DFT results

orthorhombic ordered Sn<sub>0.125</sub>Si<sub>0.375</sub>Ge<sub>0.5</sub> (Amm2, #38), -1% biaxial strain in the (001) plane; PBE; lowest optical phonon at the zone centre (negative if imaginary): 40.03 cm⁻¹
Na2SnPbI6 (P4/mmm), at 1.5 GPa; PBEsol; lowest optical phonon at the zone centre (negative if imaginary): -84.55 cm⁻¹
PdNi3 (Pmmm); EAM (force field); lowest optical phonon at the zone centre (negative if imaginary): 110.3 cm⁻¹
rhombohedral MgCa<sub>2</sub>Zn<sub>2</sub>O<sub>5</sub> (R3m, #160); MACE-MPA-0 (machine-learned potential); lowest optical phonon at the zone centre (negative if imaginary): 32.48 cm⁻¹
Hf4Al2CN (P-3m1); PET-OMat-S (machine-learned potential); lowest optical phonon at the zone centre (negative if imaginary): 51.07 cm⁻¹
NiBr2 (P42/mnm); vdW-DF-C09 (remark: doubtful); lowest optical phonon at the zone centre (negative if imaginary): 30.73 cm⁻¹
RuCoAl2 (P4/mmm), -2.4% biaxial strain in the (001) plane, other dimensions held; PBEsol; lowest optical phonon at the zone centre (negative if imaginary): 198.8 cm⁻¹
MoS<sub>2</sub>, two-dimensional crystal, +1.5% uniaxial strain along a shortest lattice vector; r²SCAN; lowest optical phonon at the zone centre (negative if imaginary): 280.4 cm⁻¹
tetragonal Hg<sub>3</sub>SSe<sub>2</sub> (I-4m2, #119); SevenNet-0 (machine-learned potential); lowest optical phonon at the zone centre (negative if imaginary): 12.72 cm⁻¹
CuAgCl2 (P-4m2); PBE+D4; lowest optical phonon at the zone centre (negative if imaginary): -83.08 cm⁻¹
trigonal TaWCN (P31m, #157); PET-OMAD-S (machine-learned potential); lowest optical phonon at the zone centre (negative if imaginary): 151.9 cm⁻¹
InGaS2 (P-6m2); MACE-MPA-0+D3(BJ) (machine-learned potential); lowest optical phonon at the zone centre (negative if imaginary): 22.67 cm⁻¹
trigonal Sr<sub>3</sub>SiSe (P3m1, #156); PET-OMat-S (machine-learned potential); lowest optical phonon at the zone centre (negative if imaginary): 40.99 cm⁻¹
cubic SrCo<sub>2</sub> (Fd-3m, #227); PET-OMat-S (machine-learned potential); lowest optical phonon at the zone centre (negative if imaginary): -62.74 cm⁻¹
rhombohedral AgInS<sub>2</sub> (R-3m, #166); MACE-MPA-0 (machine-learned potential); lowest optical phonon at the zone centre (negative if imaginary): 52.84 cm⁻¹
hexagonal ordered Si<sub>0.5</sub>Ge<sub>0.5</sub> (P6<sub>3</sub>mc, #186), -1.5% biaxial strain in the (11-20) plane; Tersoff (force field); lowest optical phonon at the zone centre (negative if imaginary): 71.95 cm⁻¹
orthorhombic ScNbH<sub>2</sub> (Pmmm, #47), +0.8% uniaxial strain along [100]; PBE; lowest optical phonon at the zone centre (negative if imaginary): 142.0 cm⁻¹
Pt2NiAg2Cu7 (Pmm2); EAM (force field); lowest optical phonon at the zone centre (negative if imaginary): 61.68 cm⁻¹
TiTaAl6 (C2/m); PET-OMAD-S (machine-learned potential); lowest optical phonon at the zone centre (negative if imaginary): 145.2 cm⁻¹
orthorhombic Ge<sub>2</sub>Si (Imm2, #44), at 4 GPa; GFN1-xTB (tight binding); lowest optical phonon at the zone centre (negative if imaginary): 63.16 cm⁻¹
rhombohedral FeAlO<sub>3</sub> (R32, #155), at 6 GPa; rigid-ion Morse (force field); lowest optical phonon at the zone centre (negative if imaginary): 235.7 cm⁻¹
perovskite Ti<sub>3</sub>AlN, +3% uniaxial strain along [110], other dimensions held; SevenNet-l3i5 (machine-learned potential); lowest optical phonon at the zone centre (negative if imaginary): 139.1 cm⁻¹
monoclinic ordered TiTa<sub>0.5</sub>Nb<sub>0.5</sub>W<sub>2</sub> (P2/m, #10); PBEsol; lowest optical phonon at the zone centre (negative if imaginary): 76.96 cm⁻¹
SnCuPF (P4/mmm); PET-MAD-S 1.6 (machine-learned potential); lowest optical phonon at the zone centre (negative if imaginary): 43.76 cm⁻¹
fluorite CaF<sub>2</sub>; PET-OMAD-S (machine-learned potential); lowest optical phonon at the zone centre (negative if imaginary): 250.1 cm⁻¹
tetragonal AuZr<sub>2</sub> (I4/mmm, #139), on the lattice of CuZr2; PET-OMAD-S (machine-learned potential); lowest optical phonon at the zone centre (negative if imaginary): 119.9 cm⁻¹
hcp Rh, +0.8% uniaxial strain along [11-20]; PBE; lowest optical phonon at the zone centre (negative if imaginary): 148.6 cm⁻¹
trigonal ordered YIn<sub>0.5</sub>Al<sub>0.5</sub>N<sub>2</sub> (P3m1, #156); PBEsol; lowest optical phonon at the zone centre (negative if imaginary): 66.35 cm⁻¹
rhombohedral ordered Sn<sub>0.6</sub>Ge<sub>0.3</sub>Si<sub>0.1</sub> (R3m, #160); GFN1-xTB (tight binding); lowest optical phonon at the zone centre (negative if imaginary): 11.46 cm⁻¹
trigonal ordered Cd<sub>0.5</sub>Hg<sub>0.5</sub>Se (P3m1, #156), -3% biaxial strain in the (11-20) plane; PET-MAD-S 1.6 (machine-learned potential); lowest optical phonon at the zone centre (negative if imaginary): 23.47 cm⁻¹
GaAl2AsSb2 (Imm2); r²SCAN; lowest optical phonon at the zone centre (negative if imaginary): 70.04 cm⁻¹
Ni3Pd3Sn2 (Pm); PET-OMat-S (machine-learned potential); lowest optical phonon at the zone centre (negative if imaginary): 77.98 cm⁻¹